Simulation summary

cubic GaY3N in Pm-3m by r2SCAN+rVV10 -> density 5.52 g/cm³, E_hull (compound itself excluded from the hull) -16 meV atom⁻¹, cohesive energy (E_coh) 5.33 eV/atom, N(E_F) 0.37 per eV per atom